DFT results

Within rev-vdW-DF2, CH3CHOH adsorbed on the Ru(0001) surface with 1.9 preadsorbed EtCp ligands per nm² (slab cell with a surface area of 1.59 nm²) is found to have a shortest bond from adsorbate C to surface Ru of 2.14 Å, a shortest bond from adsorbate H to surface Ru of 1.98 Å, a shortest bond from adsorbate O to surface Ru of 2.26 Å, a longest C-H bond length within the adsorbate of 1.16 Å, a C-C bond length within the adsorbate of 1.52 Å and a C-O bond length within the adsorbate of 1.49 Å.